Q: What does WC give for HfMn₂Co₂Zn (Imm2) (superlattice, 1/1 stacking) (remark: not the ground state)?
A: The magnetic moment is 0.5 μB/atom.

Task: estimate the PET-OMat-S (machine-learned potential) result for NbMoC₂ (P6₃/mmc).
Answer: elastic constant C44 149.1 GPa, highest zone-centre vibration of the computed cell 732.4 cm⁻¹, Poisson's ratio (Hill average) 0.274, longitudinal speed of sound in a polycrystal 8.173 km/s, transverse speed of sound in a polycrystal 4.561 km/s and elastic Debye temperature 677.1 K